Computed values

MnCu2Rb2Cl6 (space group C2/m) by HSE06 -> calculated least direct gap 3.56 eV
SmK3F6 (space group P21/c) by HSE06 (remark: 4f levels left out) -> calculated least direct gap 8.67 eV
C12H8O2N4 (space group C2/m) by r2SCAN+rVV10 -> calculated least direct gap 1.52 eV
Rb2PdPoO6 (space group P-3m1) by HSE06 -> calculated least direct gap 3.18 eV, calculated band gap with spin-orbit coupling 3.22 eV, calculated least direct gap with spin-orbit coupling 3.22 eV
BaPbSe2 (space group Pmm2) by HSE06 -> calculated least direct gap 1.60 eV, calculated band gap with spin-orbit coupling 0.84 eV, calculated least direct gap with spin-orbit coupling 0.84 eV
Magnéli phase Ti6O11 (space group P-1) by HSE06 -> calculated least direct gap 1.18 eV
MnAgO2 (space group C2/m) by HSE06 -> calculated least direct gap 2.67 eV
Ag2InAlO4 (space group P-3m1) by HSE06 -> calculated least direct gap 3.00 eV, calculated band gap with spin-orbit coupling 2.04 eV